Formula, Method, Result
Σ7 (123) boundary in tungsten with sulfur occupying interstitial position 1, PET-MAD (a learned potential), segregation energy per defect -3.48 eV; GB expansion e_GB 0.723 angstrom
"a Σ5(310) grain boundary in W with B in hole 2 and C in hole 3, in a 2-fold cell", PET-MAD (a learned potential), segregation energy per defect -2.40 eV; grain boundary formation energy -0.277 J/m2; GB expansion e_GB 0.627 angstrom
"Ga_Si in the film at the a-Ti₀.₃₃Si₀.₆₇/Si interface (sample 4, site 14, neighbors: 6 Ti, 2 Si)", "PET-MAD (a learned potential, unrelaxed)", dopant segregation energy referenced to the bulk -0.0275 eV
"phosphorus impurity occupying germanium site 4 in plane 3, surrounded by 3 Ge and 1 Si, at an amorphous Ti₀.₅₀(Si,Ge)0.50 contact on Si₀.₅Ge₀.₅ (sample 4)", "r2SCAN (VASP, relaxed, force limit: 0.01)", dopant segregation energy referenced to the bulk -0.323 eV; change in n-type Schottky barrier height -0.381 eV; dopant-induced volume change -0.227 Å3
O/Be(0001) at +4.5% strain, PET-MAD (a learned potential), adsorption energy of oxygen at a coverage of 1/4 ML -4.84 eV; energy of adsorption of additional oxygen from 1/4 up to 1/2 monolayer coverage -5.31 eV; adsorption energy E_ads of the O added between 1/2 and 1 ML -5.20 eV; ν(O–surface) at 1/4 ML coverage 379 cm^-1
oxygen on Pt(111), "BEEF-vdW (VASP, free layers: 2, layers: 5)", adsorption energy of oxygen at a coverage of 1/4 ML -1.03 eV; energy of adsorption of additional oxygen from 1/4 up to 1/2 monolayer coverage -0.481 eV; change in surface work function upon adsorption of 1/4 ML 0.27 eV; ν(O–surface) at 1/4 ML coverage 428 cm^-1
Σ17(410) grain boundary in Cu with C in hole 1 and O for its roomy atom and its tight atom taken out, PET-MAD (a learned potential), segregation energy per defect -0.646 eV; GB expansion e_GB 1.23 angstrom
"O hopping along Si⁰-Si²⁺-O at a Si(001)/SiO2 interface, model B (entry 30: Si-Si 2.37 Å, Si-O-Si 143°)", PET-MAD (a learned potential), total-energy change for the migration step 5.59 eV; E_mig 5.88 eV
Σ17(410) grain boundary in Cu with S in hole 1 and O in hole 2 and O for its tight atom, PET-MAD (a learned potential), segregation energy per defect -1.01 eV; grain boundary formation energy -0.879 J/m2; GB expansion e_GB 1.40 angstrom
"Si migration along the Si⁰-Si³⁺-O path at the Si(110)/SiO₂ interface (model A, entry 8, Si-Si bond length 2.34 Å, Si-O-Si bond angle 134°)", PET-MAD (a learned potential), total-energy change for the migration step -0.418 eV; E_mig 0.35 eV
"a Σ3(112) grain boundary in Mo with O in hole 1 and S for its roomy atom, in a 2-fold cell", PET-MAD (a learned potential), segregation energy per defect -1.51 eV; grain boundary formation energy -1.40 J/m2; GB expansion e_GB 0.852 angstrom
Σ13(510) grain boundary in Cu (second structure) with C at interstitial site 1 and substitutional C at the loose site, PET-MAD (a learned potential), segregation energy per defect -0.391 eV; grain boundary formation energy 0.653 J/m2; GB expansion e_GB 0.626 angstrom
"Sb_Si point defect with 5 Ti, 2 Ge and 1 Si neighbours in amorphous Ti₀.₅₀(Si,Ge)0.50 at its contact with the Si₀.₅Ge₀.₅ substrate (site 2 of sample 22)", "PET-MAD (a learned potential, unrelaxed)", dopant segregation energy referenced to the bulk -0.513 eV
"substitutional B on Ge site 4, coordinated by 5 Ti, 1 Ge and 1 Si, in atomic layer 1 of the Si₀.₅Ge₀.₅/amorphous Ti₀.₆₂(Si,Ge)0.38 interface (sample 4)", r2SCAN, dopant-induced volume change -8.67 Å3; residual energy E_res after removing the dopant 6e-05 eV; abs(ΔV) remaining after removal of the dopant 0.034 Å3
σ-bond insertion of SiHI into H₃Si–Br, "OrbMol (a learned potential, on PBE0 structures)", binding energy (BE) of the intermediate complex 30.92 kJ/mol; ΔE‡_ins 4.04 kJ/mol
oxygen adsorbed on a single atomic layer of nickel on osmium (0001) subjected to -3% strain, "r2SCAN (VASP, four layers)", adsorption energy of oxygen at a coverage of 1/4 ML -2.83 eV; energy of adsorption of additional oxygen from 1/4 up to 1/2 monolayer coverage -2.26 eV; adsorption energy E_ads of the O added between 1/2 and 1 ML -0.932 eV
Σ7 twist (111) grain boundary in Rh with H in hole 1 and S in hole 3 and H for its roomy atom and P for its tight atom, r2SCAN, segregation energy per defect -0.821 eV; GB expansion e_GB 0.781 angstrom; resistance-area product 0.4082 fΩ m²
second configuration of the Mo Σ17(530) GB, "LDA (CP2K, on a learned potential's structure)", resistance-area product 0.7079 fΩ m²
"As in a void on the film side of the a-Ti₀.₅₀(Si,Ge)0.50/Si₀.₅Ge₀.₅ interface (sample 5, site 2, coordinated by 2 Ti, 2 Ge and 3 Si)", r2SCAN, dopant-induced volume change 13.0 Å3; residual energy E_res after removing the dopant 0.0011 eV; abs(ΔV) remaining after removal of the dopant 0.31 Å3
"S substituting for Ge in plane 3 (site 6, 1 Ge and 3 Si neighbors) at the a-Ti₀.₅₀(Si,Ge)0.50/Si₀.₅Ge₀.₅ interface, wide sample 1", "r2SCAN (VASP, relaxed)", dopant segregation energy referenced to the bulk -1.23 eV; change in n-type Schottky barrier height -0.311 eV; dopant-induced volume change 2.92 Å3
a (21-30) grain boundary in Ru with O for its roomy atom and S for its tight atom, r2SCAN, segregation energy per defect -1.74 eV; grain boundary formation energy 0.0460 J/m2; GB expansion e_GB 1.07 angstrom; resistance-area product 1.209 fΩ m²
O/Ir(111) after exposure to 30 L of O₂ at 300 K, r2SCAN (VASP), adsorption energy of the last O atoms added -1.37 eV; average O adsorption energy -1.56 eV
"a-Ti₀.₅₀Si₀.₅₀/Si (contact sample 19, dopant: Se_Si, plane 1, site 1, NN: 4 Si)", "r2SCAN (VASP, relaxed)", dopant segregation energy referenced to the bulk -1.15 eV; change in n-type Schottky barrier height -0.106 eV; dopant-induced volume change 9.05 Å3
"S hopping along Si²⁺-Si³⁺-O at a Si(001)/SiO2 interface, model B (entry 15: Si-Si 2.32 Å, Si-O-Si 138°) at -1.5% strain with charge +1", PET-MAD (a learned potential), total-energy change for the migration step 3.82 eV; E_mig 4.45 eV
a Σ19(331) grain boundary in Ir with N in hole 1, "LDA (CP2K, on a learned potential's structure)", resistance-area product 0.7546 fΩ m²
O₂ on a Cd monolayer on W(110) with 3/8 ML of preadsorbed O next to the pair, PET-MAD (a learned potential), O₂ dissociation barrier 0.00 eV; dissociative ΔE_ads of O₂ -4.28 eV
Σ19(116) grain boundary in Cu with substitutional S at the tight site, PET-MAD (a learned potential), segregation energy per defect 0.309 eV; grain boundary formation energy 0.911 J/m2; GB expansion e_GB 0.653 angstrom
"In in a void on the film side of the a-Ti₀.₅₀(Si,Ge)0.50/Si₀.₅Ge₀.₅ interface (sample 17, site 3, coordinated by 4 Ti, 3 Ge and 3 Si)", r2SCAN, dopant-induced volume change 3.73 Å3; residual energy E_res after removing the dopant 0.00 eV; abs(ΔV) remaining after removal of the dopant 0.18 Å3
oxygen on a monolayer of Cu on Ru(0001) at +3.8% strain, PET-MAD (a learned potential), adsorption energy of oxygen at a coverage of 1/4 ML -2.99 eV; energy of adsorption of additional oxygen from 1/4 up to 1/2 monolayer coverage -2.16 eV; adsorption energy E_ads of the O added between 1/2 and 1 ML -0.912 eV; ν(O–surface) at 1/4 ML coverage 349 cm^-1
carbon diffusion via O-Si⁴⁺-O around site 63 (Si-O-Si bond angles of 127° and 147°) in -7.0%-strained amorphous SiO₂ in the presence of an O vacancy, PET-MAD (a learned potential), total-energy change for the migration step -0.680 eV; E_mig 1.34 eV
(21-30) grain boundary in ruthenium with sulfur occupying interstitial position 1, PET-MAD (a learned potential), segregation energy per defect -1.71 eV; grain boundary formation energy 0.609 J/m2; GB expansion e_GB 0.552 angstrom
"platinum jump along Si(IV)-O-Si(IV) in amorphous SiO₂ model A (across bridge 4, Si-O-Si bond angle of 124°)", PET-MAD (a learned potential), total-energy change for the migration step 0.582 eV; E_mig 0.582 eV